According to rev-vdW-DF2, an ordered monolayer of the sulfonic acid C18H38O3S (R-SO3H → RSO3* + ½ H2, R = octadecyl) on bare (110) surface of NiAl (molecular coverage 4.33 nm⁻², 1 per periodic cell) (remark: this kind of calculation missed its lab check) has a monolayer height, measured from the uncoated surface's highest atom to the molecules' highest atom with H omitted of 21.5 Å.

According to rev-vdW-DF2, an ordered monolayer of the aminosilane C15H36N2Si (O-H* + R-SiMe2(NMe2) → O-SiMe2R* + HNMe2, R = 11-aminoundecyl) on α-SiO2(0001) (quartz) bearing 9.7 geminal Si-OH groups per nm² (molecular coverage 2.44 nm⁻², 2 per periodic cell) (remark: this kind of calculation missed its lab check) has a monolayer height, measured from the uncoated surface's highest atom to the molecules' highest atom with H omitted of 10.2 Å.

According to rev-vdW-DF2, an ordered monolayer of the phosphonic acid C12H24F3O3P (R-PO(OH)2 → RPO3H* + ½ H2, R = 12,12,12-trifluorododecyl) on pristine Ta(110) (molecular coverage 3.72 nm⁻², 2 per periodic cell) (remark: this kind of calculation missed its lab check) has a monolayer height, measured from the uncoated surface's highest atom to the molecules' highest atom with H omitted of 14.7 Å.

According to rev-vdW-DF2, an ordered monolayer of the thiol C6H5F9S (R-SH → RS* + ½ H2, R = 1H,1H,2H,2H-perfluorohexyl) on pristine Au(111) (molecular coverage 2.75 nm⁻², 1 per periodic cell) (remark: this kind of calculation missed its lab check; without the metal adatoms that real thiolates bind; without the herringbone reconstruction) has a monolayer height, measured from the uncoated surface's highest atom to the molecules' highest atom with H omitted of 7.8 Å.

At the rev-vdW-DF2 level, an ordered monolayer of the phosphonic acid C11H23O3P (R-PO(OH)2 → RPO3H* + H*, R = undec-10-enyl, H* on a surface anion) on clean (-111) surface of monoclinic ZrO2 (molecular coverage 2.25 nm⁻², 1 per periodic cell) (remark: this kind of calculation missed its lab check; protons moved, so the layer isn't quite the equation's product) shows a monolayer height, measured from the uncoated surface's highest atom to the molecules' highest atom with H omitted of 8.2 Å.

At the rev-vdW-DF2 level, an ordered monolayer of the aminosilane C22H49NSi (O-H* + R-SiMe2(NMe2) → O-SiMe2R* + HNMe2, R = octadecyl) on hydroxylated rutile SnO2(110), with 4.7 terminal OH and 4.7 bridging OH per nm² (3.11 molecules per nm², 2 per cell) (remark: this kind of calculation missed its lab check; sensitive to the slab's thickness) shows a monolayer height, measured from the uncoated surface's highest atom to the molecules' highest atom with H omitted of 15.4 Å.

At the rev-vdW-DF2 level, an ordered monolayer of the carboxylic acid C12H24O3 (R-COOH → RCOO* + ½ H2, R = 11-hydroxyundecyl) on pristine Ir(111) (molecular coverage 4.49 nm⁻², 2 per periodic cell) (remark: this kind of calculation missed its lab check) shows a monolayer height, measured from the uncoated surface's highest atom to the molecules' highest atom with H omitted of 14.1 Å.

At the rev-vdW-DF2 level, an ordered monolayer of the thiol C10H5F17S (R-SH → RS* + ½ H2, R = 1H,1H,2H,2H-perfluorodecyl) on bare Rh(111) (2.3 molecules per nm², 1 per cell) (remark: this kind of calculation missed its lab check) shows a monolayer height, measured from the uncoated surface's highest atom to the molecules' highest atom with H omitted of 10.1 Å.

According to rev-vdW-DF2, an ordered monolayer of the sulfonic acid C12H26O3S (R-SO3H → RSO3* + H*, R = dodecyl, H* on a surface anion) on bare (10-10) surface of AlN (molecular coverage 4.32 nm⁻², 2 per periodic cell) (remark: this kind of calculation missed its lab check) has a monolayer height, measured from the uncoated surface's highest atom to the molecules' highest atom with H omitted of 14.8 Å.

At the rev-vdW-DF2 level, an ordered monolayer of the amine C6H7N (R-NH2 → RNH2*, R = phenyl) on bare Al(111) (3.63 molecules per nm², 1 per cell) (remark: this kind of calculation missed its lab check) shows a monolayer height, measured from the uncoated surface's highest atom to the molecules' highest atom with H omitted of 5.2 Å.

According to rev-vdW-DF2, an ordered monolayer of the alcohol C12H26O (R-OH → RO* + H*, R = dodecyl, H* on a surface anion) on bare w-ZnO(10-10) (molecular coverage 4.47 nm⁻², 3 per periodic cell) (remark: this kind of calculation missed its lab check; protons moved, so the layer isn't quite the equation's product) has a monolayer height, measured from the uncoated surface's highest atom to the molecules' highest atom with H omitted of 13.3 Å.

At the rev-vdW-DF2 level, an ordered monolayer of the phosphonic acid C6H6F9O3P (R-PO(OH)2 → RPO3H* + H*, R = 1H,1H,2H,2H-perfluorohexyl, H* on a surface anion) on clean (001) surface of monoclinic HfO2 (molecular coverage 3.79 nm⁻², 1 per periodic cell) (remark: this kind of calculation missed its lab check) shows a monolayer height, measured from the uncoated surface's highest atom to the molecules' highest atom with H omitted of 9.6 Å.

At the rev-vdW-DF2 level, an ordered monolayer of the thiol C12H26S (R-SH → RS* + ½ H2, R = dodecyl) on bare β-Mo2N(001) (3.69 molecules per nm², 2 per cell) (remark: this kind of calculation missed its lab check; r2SCAN+rVV10's magnetism here may be an artefact) shows a monolayer height, measured from the uncoated surface's highest atom to the molecules' highest atom with H omitted of 12.1 Å.

At the rev-vdW-DF2 level, an ordered monolayer of the aminosilane C15H36N2Si (O-H* + R-SiMe2(NMe2) → O-SiMe2R* + HNMe2, R = 11-aminoundecyl) on OH-terminated α-Al2O3(0001) with a bridging OH density of 15.3 nm⁻² (molecular coverage 2.56 nm⁻², 2 per periodic cell) (remark: this kind of calculation missed its lab check) shows a monolayer height, measured from the uncoated surface's highest atom to the molecules' highest atom with H omitted of 10.4 Å.

At the rev-vdW-DF2 level, an ordered monolayer of the carboxylic acid C7H5F9O2 (R-COOH → RCOO* + ½ H2, R = 1H,1H,2H,2H-perfluorohexyl) on pristine Cu(100) (molecular coverage 2.63 nm⁻², 1 per periodic cell) (remark: this kind of calculation missed its lab check) shows a monolayer height, measured from the uncoated surface's highest atom to the molecules' highest atom with H omitted of 8.2 Å.

According to rev-vdW-DF2, an ordered monolayer of the aminosilane C12H29NSi (O-H* + R-SiMe2(NMe2) → O-SiMe2R* + HNMe2, R = octyl) on hexagonal 4H-SiC(0001) with one OH per top-layer Si (molecular coverage 2.04 nm⁻², 1 per periodic cell) (remark: this kind of calculation missed its lab check; on the hexagonally stacked one of this polytype's two terraces) has a monolayer height, measured from the uncoated surface's highest atom to the molecules' highest atom with H omitted of 7.0 Å.

According to rev-vdW-DF2, an ordered monolayer of the phosphonic acid C6H2F5O3P (R-PO(OH)2 → RPO3H* + ½ H2, R = pentafluorophenyl) on bare Pt(111) (4.28 molecules per nm², 2 per cell) (remark: this kind of calculation missed its lab check) has a monolayer height, measured from the uncoated surface's highest atom to the molecules' highest atom with H omitted of 8.5 Å.

At the rev-vdW-DF2 level, an ordered monolayer of the thiol C11H25NS (R-SH → RS* + H*, R = 11-aminoundecyl, H* on a surface anion) on TiO2(101) (anatase, clean surface) (molecular coverage 3.45 nm⁻², 2 per periodic cell) (remark: this kind of calculation missed its lab check; protons moved, so the layer isn't quite the equation's product) shows a monolayer height, measured from the uncoated surface's highest atom to the molecules' highest atom with H omitted of 11.4 Å.

According to rev-vdW-DF2, an ordered monolayer of the carboxylic acid C5H10O2 (R-COOH → RCOO* + ½ H2, R = butyl) on bare TiC(100) (4.29 molecules per nm², 2 per cell) (remark: this kind of calculation missed its lab check) has a monolayer height, measured from the uncoated surface's highest atom to the molecules' highest atom with H omitted of 6.3 Å.

According to rev-vdW-DF2, an ordered monolayer of the carboxylic acid C13H26O2 (R-COOH → RCOO* + H*, R = dodecyl, H* on a surface anion) on bare (100) surface of MgO (molecular coverage 3.25 nm⁻², 2 per periodic cell) (remark: this kind of calculation missed its lab check) has a monolayer height, measured from the uncoated surface's highest atom to the molecules' highest atom with H omitted of 11.1 Å.

At the rev-vdW-DF2 level, an ordered monolayer of the aminosilane C22H49NSi (O-H* + R-SiMe2(NMe2) → O-SiMe2R* + HNMe2, R = octadecyl) on Si(111), with one OH on each top Si atom (molecular coverage 2.23 nm⁻², 2 per periodic cell) (remark: this kind of calculation missed its lab check) shows a monolayer height, measured from the uncoated surface's highest atom to the molecules' highest atom with H omitted of 11.8 Å.

At the rev-vdW-DF2 level, an ordered monolayer of the carboxylic acid C13H26O2 (R-COOH → RCOO* + ½ H2, R = dodecyl) on bare WC(0001), ending in W (molecular coverage 3.9 nm⁻², 2 per periodic cell) (remark: this kind of calculation missed its lab check; a carboxylate has bent over, and binds through its carbon too) shows a monolayer height, measured from the uncoated surface's highest atom to the molecules' highest atom with H omitted of 12.9 Å.

According to rev-vdW-DF2, an ordered monolayer of the carboxylic acid C11H5F17O2 (R-COOH → RCOO* + ½ H2, R = 1H,1H,2H,2H-perfluorodecyl) on pristine Ni(111) (molecular coverage 2.4 nm⁻², 1 per periodic cell) (remark: this kind of calculation missed its lab check) has a monolayer height, measured from the uncoated surface's highest atom to the molecules' highest atom with H omitted of 11.0 Å.

According to rev-vdW-DF2, an ordered monolayer of the sulfonic acid C8H18O3S (R-SO3H → RSO3* + H*, R = octyl, H* on a surface anion) on bare rutile GeO2(110) (molecular coverage 3.74 nm⁻², 2 per periodic cell) (remark: this kind of calculation missed its lab check; sensitive to the slab's thickness) has a monolayer height, measured from the uncoated surface's highest atom to the molecules' highest atom with H omitted of 9.2 Å.

At the rev-vdW-DF2 level, an ordered monolayer of the carboxylic acid C13H10O2 (R-COOH → RCOO* + H*, R = biphenyl-4-yl, H* on a surface anion) on bare (10-10) surface of GaN (molecular coverage 2.43 nm⁻², 2 per periodic cell) (remark: this kind of calculation missed its lab check) shows a monolayer height, measured from the uncoated surface's highest atom to the molecules' highest atom with H omitted of 6.9 Å.